DFT results

- amorphous 25La2O3–43.7SrO–21.2ZrO2–10HfO2 (mol%): r²SCAN+rVV10 (remark: a learned potential made the glass) average Born dynamical charge of hafnium 4.48 e, average Born dynamical charge of lanthanum 3.98 e, average Born dynamical charge of oxygen -2.48 e, average Born dynamical charge of strontium 2.49 e, average Born dynamical charge of zirconium 4.57 e